Computed values

| compound | space group | method | elastic constant (C11) [GPa] | elastic constant (C12) [GPa] | elastic constant (C13) [GPa] | elastic constant (C22) [GPa] | elastic constant (C23) [GPa] | elastic constant (C33) [GPa] |
|---|---|---|---|---|---|---|---|---|
| BaCoF5 | #12 | r2SCAN+U | 86.9 | 21.6 | 32.3 | 154 | 56.8 | 118 |